DFT results

compound  symmetry  system  functional  remark  result
(101) surface of α-cristobalite SiO2 with 4.9 Q³ silanols/nm²  -  band of the Si-O stretch of OH bonded to Si (mixed with the motion of the slab's own bonds; bend of OH bonded to Si; the higher in wavenumber of 2 such; 3 modes per cell) at the reacting site after the step La-O-H* + HfCl4 → La-O-HfCl3* + HCl (earlier: LaCp3 binds at O-H and loses Cp as CpH, then H2O replaces the grafted group's Cp with OH, releasing CpH (twice)), cell covering 1.6 square nanometres  r2SCAN+rVV10  not checked against measurements; the product may have lower forms  out-of-plane IR intensity per cell 100 km/mol
clean Ta(110) surface  -  band of the symmetric Ta-C stretch of CH bonded to two C and two Ta (the lower in wavenumber of 2 such; 2 modes per cell) at the reacting site after the step RuCp2 → Ru(C5H5)* + C5H5*, cell covering 1.2 square nanometres  rev-vdW-DF2  such values missed their lab check in r2SCAN+rVV10; the product may have lower forms  intensity-weighted mean harmonic frequency 317 1/cm
wurtzite AlN  P63mc  Ti on Al's site next to Zr on Al's site, charge -1, spin 1/2, about Cs symmetry, nucleus: Ti with 4 N at 2.01 to 2.09 Å, part of the defect, 2.66 Å from the atom with the most spin  DD-PBE0 on HSE06 geometries  not checked against measurements; the ground state is unsure  ⁴⁷Ti quadrupolar coupling constant -36.7 MHz
Si4O5N2 in non-crystalline form  -  reaction Si-N + H2 → Si-H + H-N of one molecule with one Si-N bond, unreacted molecule adjacent to a typical bond of 1.73 Å, Si bonded to 2 O and 2 N, leaving N to 3 Si at 131° and 131° to it  r2SCAN+rVV10  a learned potential made the glass  d(Si–N) between the attacked and leaving atoms 1.73 Å; distance between the attacked Si and the attacking H of the molecule 5.61 Å; d(H_attacking–H_transferred) 0.75 Å; N···H distance (leaving atom to transferred atom) 4.59 Å
antipolar orthorhombic (Pbca) HfO2 with N on 3.12% of the anion sites and H on 3.12% of the anion sites  -  stress-free, Hf32O60N2H2 cell  r2SCAN  not checked against measurements  smallest of the three pseudocubic lattice parameters 5.008 Å; middle pseudocubic lattice parameter 5.077 Å; longest pseudocubic lattice constant 5.226 Å
4H-SiC/SiO2 heterostructure formed on the polar faces  -  O atom (bonded to 2 Si at 1.60 to 1.61 Å with an angle of 150°; 3.1 Å from the defect's centre; 3.6 Å into the amorphous SiO2 from the interface at the Si face (0001) of 4H-SiC) at an O vacancy with added 2 H (charge 0; 1.0 Å into the amorphous SiO2 from the interface at the Si face (0001) of 4H-SiC) in a stack  r2SCAN ΔSCF on HSE06 geometries  atoms' shifts narrowly missed their lab check; one small model of the interface  O 1s core-electron binding energy shift (ΔCEBE), zeroed at the interior average of the amorphous SiO2 film without the defect -0.36 eV
about 10 Å of melt-quenched Ti2ON sandwiched between fcc Rh(111) contacts  -  selected as lowest-energy of 3 small samples, stacking from the bottom, close-packed rows parallel, aligned leads  RPBE  the same calculation in r2SCAN missed its lab check; a learned potential made the glass  lowest unrelaxed work of separation among the cuts 2.73 J/m2; work of separation after relaxation at the weakest rigid cleavage plane 2.59 J/m2; unrelaxed work of separation of the lower Rh/Ti2ON interface 5.07 J/m2; rigid W_sep between the Ti2ON and the upper Rh 4.28 J/m2
4H-SiC(0001) with one OH on every top-layer Si atom  -  ordered monolayer of the aminosilane C11H19NSi (O-H* + R-SiMe2(NMe2) → O-SiMe2R* + HNMe2, R = benzyl), molecules packed at 3.05 per nm², 2 to a cell  BEEF-vdW on rev-vdW-DF2 geometries  this kind of calculation missed its lab check; on the hexagonally stacked one of this polytype's two terraces; such changes were mostly too negative; the uncoated slab has two close forms, which differ in work function  ΔWF upon coating (vacuum-level offset, band bending not included) -0.15 eV